Computed values

1. rock-salt YSb (Fm-3m), on the lattice of YBi: GGA-PBE electronic DOS in a window of about ±0.2 eV centered on the Fermi energy 0.141 states/eV per atom
2. γ-Fe: r²SCAN (remark: not the ground state) electronic DOS in a window of about ±0.2 eV centered on the Fermi energy 0.793 states/eV per atom, average v$_{F}$ 4.508 10⁵ m/s, spin polarization around the Fermi energy -66.76 %, largest atomic spin magnetic moment 2.927 μB; vs expt.: ordered moment 0.7 μB (fcc, for Fe, metastable fcc phase)